| formula | symmetry | case | functional | remark | result |
|---|---|---|---|---|---|
| amorphous InGaZnO4 | - | O atom (neighbours Zn at 1.89 Å (which has 4 O), Ga at 1.97 Å (4 O), In at 2.37 Å (6 O), In at 2.37 Å (6 O); 1.89 Å from the defect) at an O vacancy (charge 0; the missing O was bonded to 1 In and 2 Ga; nearest metals Ga at 1.6 Å, Ga at 1.8 Å, In at 2.3 Å, Zn at 2.9 Å and Zn at 3.0 Å) | r2SCAN ΔSCF | not checked against measurements; a learned potential made the glass | O 1s chemical shift in binding energy, referenced to the average of all O sites in the defect-free film -0.23 eV |
| Al2O3 on Al0.25Ga0.75N(0001) | - | O atom (bonded to 2 Al at 1.69 to 1.74 Å with an angle of 130°; 3.0 Å from the defect's centre; 1.2 Å into the amorphous Al2O3 from the interface at the N face (000-1) of Al0.25Ga0.75N) at an O vacancy (charge +2; 3.9 Å into the amorphous Al2O3 from the interface at the N face (000-1) of Al0.25Ga0.75N) in a stack | PBEsol ΔSCF on HSE06 geometries | atoms' shifts narrowly missed their lab check; one small model of the interface; the glass has partly ordered; includes a wider rearrangement of the stack; atoms move off their sites | O 1s core-level shift with respect to the mean binding energy in the interior of a-Al₂O₃ without the defect -0.71 eV; initial-state component of the O 1s binding-energy shift, referenced to the average peak position inside the pristine a-Al₂O₃ -0.44 eV; O 1s final-state shift, referenced to the mean peak position in the interior of the pristine amorphous Al₂O₃ -0.27 eV |
| α-quartz SiO2 | P3221 | C on O's site next to interstitial Cu, charge -1, atom: O with 1 Si at 1.57 Å and 1 Cu at 1.79 Å, 1.8 Å from the defect | PBEsol ΔSCF on r2SCAN geometries | such values missed their lab check | O 1s core-level shift relative to the perfect crystal -2.85 eV |
| SiO2 on Si(001) | - | O atom (bonded to 2 Si at 1.63 to 1.67 Å with an angle of 135°; 2.4 Å from the defect's centre; 0.4 Å into the Si from the interface) at an O vacancy (charge 0; 1.4 Å into the amorphous SiO2 from the interface) in a stack | PBEsol ΔSCF on HSE06 geometries | atoms' shifts narrowly missed their lab check; one small model of the interface; includes this model's interface dipole | O 1s core-level shift with respect to the mean binding energy in the interior of a-SiO₂ without the defect -1.43 eV; initial-state component of the O 1s binding-energy shift, referenced to the average peak position inside the pristine a-SiO₂ 0.03 eV; O 1s final-state shift, referenced to the mean peak position in the interior of the pristine amorphous SiO₂ -1.46 eV |
| m-HfO₂(001) on a-SiO₂ | - | O atom (bonded to 1 H at 0.96 Å and 3 Hf at 2.18 to 2.28 Å; bonded to the added H; 4.5 Å into the monoclinic HfO2 from the interface) at interstitial H (charge +1; 4.8 Å into the monoclinic HfO2 from the interface) in a stack | HSE06 ΔSCF | atoms' shifts narrowly missed their lab check; one small model of the interface | XPS binding-energy shift of O 1s from the same atom's defect-free value 2.55 eV |
| (2×2)-O_hcp/Ru(0001) at θ_O = 0.25 | - | O atom (bonded to 2 O) of intact adsorbed O3, coverage = 0.99/nm2 | RPBE ΔSCF on r2SCAN+rVV10 geometries | not checked against measurements; at best metastable, as a reacted form is lower | core-level O 1s binding-energy shift (relative to O bonded to 2 O in gaseous O3, after adding the adsorbate-free surface's work function) -9.77 eV |
| bare Ge(100), with buckled dimers (p(2×2)) | - | O atom (bonded to Mo) of intact adsorbed MoO2Cl2, coverage 0.78 per nm² | r2SCAN ΔSCF on r2SCAN+rVV10 geometries | not checked against measurements; less sure, as electrons probably drifted into a level that the hole pulls down | ΔEB(O 1s) relative to Mo-bonded O in MoO₂Cl₂ gas -2.71 eV; final-state contribution to the O 1s core-level shift relative to O bonded to Mo in gas-phase MoO₂Cl₂ -2.56 eV |
| amorphous Y₂O₃/amorphous SiO₂ heterostructure | - | O atom (bonded to 1 Si at 1.59 Å and 1 Y at 2.17 Å with an angle of 139°; 0.5 Å into the amorphous SiO2 from the interface) in a stack | PBEsol ΔSCF on HSE06 geometries | atoms' shifts narrowly missed their lab check; one small model of the interface; includes this model's interface dipole | O 1s core-level shift with respect to the mean binding energy in the a-Y₂O₃ interior 0.93 eV; O 1s BE shift due to initial-state effects, relative to the average BE inside the a-Y₂O₃ layer 0.06 eV; ΔBE(O 1s) from final-state screening (vs. a-Y₂O₃ interior average) 0.87 eV |